When a MgHf2Ni2(100) slab (P4/mbm) (7.2 Å film) is calculated with MACE-MPA-0 (machine-learned potential), the surface energy σ is 1.63 J/m².
When a sheet of WMoSeTe3 (Pmn21) (2 layers) is calculated with r2SCAN+rVV10 (remark: doubtful), the ionization potential (IP) is 5.22 eV.
We ran PBEsol+SOC on a GdSeO3Cl(010) slab (Pnma) (3.5 Å film) and found that its EA is 4.46 eV.
When tin at the magnesium position (Sn_Mg) (next to 2 Au, 4 Mg and 6 Pt) in Mg6Pt5Au (P2/m) (1 in 12) is calculated with r2SCAN+SOC (remark: doubtful: it includes the strain energy of another functional's geometry), the substitution energy is 1.14 eV.
When yttrium at the niobium position (Y_Nb) in B-niobium(V) oxide (8.33% Y) is calculated with DSH, the theoretical electronic gap between occupied and empty levels is 3.319 eV, the net spin magnetic moment per cell is 2 μB and the largest single-site spin moment (m_max) is 0.836 μB.
We ran PBEsol on zirconium at the titanium position (Zr_Ti) in TiCo2Pt (P42/mmc) (1 in 8) and found that its a is 3.682 angstrom, its unit-cell parameter c is 7.428 angstrom, its average distance from the dopant site to its 12 nearest neighbors is 2.664 angstrom and its change in average atomic volume is 1.464 %.
We ran r2SCAN on the neutral molybdenum vacancy (V_Mo) (next to 6 C) in CrMoCN (P-3m1) (32-atom cell) and found that its N(E) within ~0.4 eV of EF is 0.304 states/eV per atom.
We ran v2-sregTM on TaRuGe (P-6m2) and found that its N(E) within ~0.4 eV of EF is 0.520 states/eV per atom.
We ran rVV10 on Nb3W9S16Cl2Te6 (Cm) (far pair) and found that its N(E) within ~0.4 eV of EF is 0.249 states/eV per atom.
When a neutral Ge vacancy (site 8 of 8) in Sn7SiGe8 (Cm) (48-atom cell) is calculated with r2SCAN (remark: doubtful: a label or description may not fit the structure that was computed), the N(E) within ~0.4 eV of EF is 0.148 states/eV per atom.
When SrBa2NSb (P4/mmm) is calculated with PBEsol, the Voigt–Reuss–Hill shear modulus is 30.89 GPa, the polycrystalline Young's modulus (Hill) is 75.00 GPa, the stiffness matrix element C11 is 85.62 GPa, the stiffness matrix element C12 is 19.88 GPa, the stiffness matrix element C13 is 22.56 GPa and the stiffness matrix element C33 is 92.72 GPa.
When Ga4B2N4AsP (Cm) is calculated with vdW-DF-cx (remark: doubtful), the directionally averaged hole effective mass (harmonic mean) is 0.304 mₑ.
When Mn substituting for Mo (next to 9 Ge) in TaMo3Ge7Si (Pm) (1 in 6) is calculated with HSE06 (remark: doubtful: the cell isn't fully relaxed), the substitution energy is 2.62 eV.
When a Ca2RhGeSn(010) slab (C2/m) (8.8 Å film) is calculated with r2SCAN, the surface energy σ is 1.06 J/m².
We ran PBEsol on a ScAu8Ag2(100) slab (C2/m) (7.1 Å film) and found that its electron work function is 4.48 eV.
We ran HSE06 on a lithium zinc germanate(110) slab (Pmn21) (8.2 Å film) and found that its theoretical band gap is 4.82 eV.
We ran PBEsol on a (100) film of IrNi3B2 (about 11 Å thick ({111} on the underlying cubic axes), with Co for the outermost Ir) and found that its net spin moment is 0.09 Bohr magnetons per atom.
When a (10-10) film of Sr2CaAg6 (about 7 Å thick ({11-20} on the underlying hexagonal axes), with Cd for the outermost Ag) is calculated with HSE06, the theoretical band gap is 0.00 eV.
When the neutral aluminum vacancy (V_Al) in TiAuAl2 (P4/mmm) (32-atom cell, from the pure elements) is calculated with SevenNet-l3i5 (machine-learned potential), the formation energy is 1.20 eV.
We ran LDA on an IrRh2CoAl4(11-20) slab (R-3m) (10.4 Å film) and found that its electron work function is 5.07 eV.
We ran PET-MAD-S 1.6 (machine-learned potential) on rubidium at the cesium position (Rb_Cs) in Cs2SbOF5 (I4mm) (1 in 8) and found that its substitution energy is 0.17 eV.
We ran PET-OMat-S (machine-learned potential) on CoPd2Al3 (P4/mmm) and found that its stiffness matrix element C44 is 89.13 GPa, its VRH Poisson's ratio is 0.337, its speed of sound (longitudinal, polycrystalline) is 5.630 km/s, its speed of sound (shear waves, polycrystal) is 2.789 km/s and its Debye temperature ΘD from the average sound velocity is 390.4 K.
When a silver(I) fluoride(10-10) slab (P63/mmc) (10.6 Å film) is calculated with r2SCAN (remark: doubtful), the electron work function is 5.32 eV.
When a SnTe3(100) slab (P4/nmm) (4.4 Å film) is calculated with HSE06, the electron work function is 4.12 eV.